Calculations on a free-standing (112) slab of tetragonal (P42/nmc) HfO2 with 8 cation layers (hkl for a 3.6 × 3.6 × 5.2 Å cell, ε_biax = -1.5%, bare) with r²SCAN+rVV10 (remark: not checked against measurements; it may have no barrier to the lower form; only metastable) yield a surface stress σ_s parallel to the 4.97 Å side of the cell (+ tensile, − compressive) of -2.16 N/m, a surface stress σ_s perpendicular to the 4.97 Å cell vector (negative if compressive) of 8.64 N/m and an absolute in-plane shear surface stress parallel to the 4.97 Å cell edge of 0.20 N/m. With LAK on r²SCAN geometries, we obtain for an O atom (bonded to 3 In and 1 Ga; 3.52 Å from the defect) at an O vacancy (charge 0; the missing O was bonded to 4 In; nearest metals In at 2.0 Å, In at 2.1 Å, In at 2.5 Å, In at 2.5 Å and Ga at 3.5 Å) in InGaZnO4 in a low-density amorphous state at 5.53 g/cm³ (remark: such values missed their lab check; a learned potential made the glass) an electric quadrupole coupling constant C_Q of the O-17 nucleus of -1.91 MHz. With transition-state theory on optB88-vdW//r²SCAN+rVV10, we obtain for the reaction O-H* + MoCl5 → O-MoCl4* + HCl at a full inhibitor layer of 3-hexyne (bound by hexyne + H* → C6H11*; 2.7 per nm²), less one molecule per cell, on amorphous TiO2 with 4.1 OH per nm² (1.46 nm² cell, gas at 10 Pa) (remark: not checked against measurements; an unconfirmed saddle; its electronic state is in doubt; one patch of a glass that a learned potential made; with estimated vibrations) an Arrhenius activation energy at 400 °C, relative to the adsorbed state of 1.00 eV, a log10(k/s⁻¹) from the adsorbed state at 400 °C of 5.7, a log10(k_rev/s⁻¹) at 400 °C of 10.9 and a log10 of the reaction probability at 400 °C of -1.2. With r²SCAN+rVV10, we obtain for a cluster of 5 Sn atoms on α-cristobalite SiO2(101) with 4.9 surface F per nm² (energetically preferred 3D or upright adsorption geometry) a minimum Sn-Sn interatomic distance in the cluster of 2.80 angstrom, a nearest-neighbor distance to a surface F atom of 3.55 angstrom, a Bader net charge on the supported cluster (positive = electron-deficient) of 0.11 e, a net spin magnetization of the cluster by Hirshfeld partitioning of 0.0 Bohr magnetons and an energy to detach the cluster from the support with its shape held frozen (positive if bound) of 0.44 eV. Calculations on an ordered monolayer of the alkyne C14H26 (R-C≡CH → RCC* + ½ H2, R = dodecyl) on bare W(110) (4.04 molecules per nm², 2 per cell) with rev-vdW-DF2 yield a tail gauche bond count of 0 per cell, a mean number of adsorbate–substrate bonds of 6 per molecule and an average C–W bond length (molecule–surface) of 2.22 angstrom. Calculations on the reaction MoCl5 → MoCl4* + Cl* at a full inhibitor layer of methanesulfonic acid (bound by MeSO3H → CH3SO3* + ½ H2; 5.9 per nm²), less one molecule per cell, on clean Mo(110) surface (supercell area of 1.54 nm²) with r²SCAN+rVV10 (remark: an unconfirmed saddle; the reference layer relaxed to a lower form) yield an atoms-in-molecules (AIM) charge of the reacting Cl atom at the transition state of -0.58 e. With r²SCAN-D4/SMD//B3LYP-D4, we obtain for the conversion of H2O and GeH(GeH3)(SiH3)2 to GeH(OH)(GeH3)(SiH3) and SiH4 in an aqueous medium (non-ionized species at 1 mol·L⁻¹ in pure water, solvent not modeled explicitly) (remark: checked against only a few measurements) a free energy of reaction ΔG_r (T = 25 °C) of 7.3 kJ mol⁻¹. With r²SCAN+rVV10, we obtain for a 6-atom Cu cluster on Si(100)-(2×1), with one NH2 and one H on each dimer, and every NH2 on the same side of the row (lowest heaped or upright form) (remark: an atom lies within the surface) a minimum Cu-Cu interatomic distance in the cluster of 2.32 angstrom, a nearest-neighbor distance to a surface H atom of 1.69 angstrom, a Bader net charge on the supported cluster (positive = electron-deficient) of -0.01 e, a net spin magnetization of the cluster by Hirshfeld partitioning of 0.0 Bohr magnetons and an energy to detach the cluster from the support with its shape held frozen (positive if bound) of 6.96 eV. Calculations on the reaction SiMe2(C2H4CF3)(NMe2) → SiMe2(C2H4CF3)* + NMe2* (SiMe2(C2H4CF3)(NMe2) = (dimethylamino)dimethyl(3,3,3-trifluoropropyl)silane) on bare Ru(0001) (1.01 nm² cell, gas at 10 Pa) with transition-state theory on optB88-vdW//r²SCAN+rVV10 (remark: r2SCAN+rVV10 missed its lab check on sticking probabilities; crowded by its periodic images; with estimated vibrations) yield a log10(k/s⁻¹) from the adsorbed state at 250 °C of 1.6. With r²SCAN ΔSCF, we obtain for a substitutional antimony atom (Sb_C) in diamond (C) (charge +1, atom: C with 4 C at 1.51 to 1.57 Å, 2.6 Å from the defect) (remark: such values missed their lab check) an E_B(C 1s) − E_B(C 1s, perfect crystal) of 1.02 eV, a C 1s BE shift due to initial-state effects, relative to the perfect lattice of 1.05 eV and a final-state contribution to the C 1s core-level shift relative to the perfect crystal of -0.03 eV. Calculations on the reaction Si-C + H2O → Si-OH + H-C of one molecule with one Si-C bond in a-SiBCN containing 8 at.% H (Si28B24N54C8H10 cell) (lowest identified by screening such bonds) with r²SCAN+rVV10 (remark: this method missed its lab check on reaction energies; the glass is a bond-switching model; this glass's gap and easiest reactions may be those of defects) yield an energy of reaction from the separated gas molecule and glass, negative when energetically favored of -1.57 eV. With r²SCAN+rVV10//rev-vdW-DF2, we obtain for the surface reaction CH2CCHCC_ads → CHCCHCC_ads + H_ads on NiAl(110), Al/Ni termination (remark: not checked against measurements) a ΔE_rxn (species adsorbed separately) of 0.62 eV. Calculations on C on Al's site next to interstitial H in α-Al2O3 (R-3c) (charge 0, atom: O with 1 C at 1.45 Å and 3 Al at 1.92 to 2.23 Å, 1.4 Å from the defect) with r²SCAN yield a ground-state q_Bader(O) of -1.41 e and a Bader charge difference Δq of O (defective minus pristine crystal) of 0.26 e. With RPBE, we obtain for N at the Σ3 (112)[1-10] symmetric tilt grain boundary in fcc Cu (one solute atom per 0.63 nm²) (remark: the same calculation in r2SCAN missed its lab check) a segregation energy at the most stable site, relative to an interstitial site in bulk Cu (negative = favorable segregation) of -0.30 eV. With transition-state theory on rev-vdW-DF2//r²SCAN+rVV10 (no better than guessing on published processes), we obtain for the initial uptake of MoCl5 with no inhibitor on bare Mo(110) versus bare amorphous Al2O3 (precursor supplied at 10 Pa) (remark: this method missed its lab check on sticking probabilities; first steps on ideal surfaces, not a film's selectivity; one patch of a glass that a learned potential made; this approach missed its lab check on selectivity; uptake on Mo(110) may be too high; uptake on bare Al2O3 may be too high) a log10 of the uptake rate on Mo(110) over that on bare Al2O3 (250 °C) of 0.0 and a log10 of the uptake rate on Mo(110) over that on bare Al2O3 (400 °C) of 0.0. Calculations on the reaction Si-C + H2O → Si-OH + H-C of one molecule with one Si-C bond in amorphous SiOCN with 11% H (modelled as Si40O40N18C10H14) (at one 1.88 Å bond picked as typical, with the attacked Si bonded to 2 O, 1 N and 1 C, and the leaving C to 2 H and 2 Si at angles of 106°, 106° and 129° to the bond) with r²SCAN on r²SCAN+rVV10 geometries (remark: the same calculation in r2SCAN+rVV10 missed its lab check on reaction energies; the glass is a bond-switching model) yield an energy of reaction from the separated gas molecule and glass, negative when energetically favored of 0.28 eV.